Calculated properties

crystal	symmetry	case	theory	work function φ [eV]
GeLiPdSc	F-43m	(1 1 0) face, slab thickness = 6.6 Å	r2SCAN-L	2.9
PdZn3	I4/mmm	(1 0 0) face, slab thickness = 9.4 Å	r2SCAN meta-GGA	4.4
Ga2IrSc	P21/m	(0 0 1) face, slab thickness = 9.6 Å	r2SCAN+SOC	3.4
InPd	-	(001)-oriented slab, thickness ≈ 10 Å	r2SCAN meta-GGA	4.4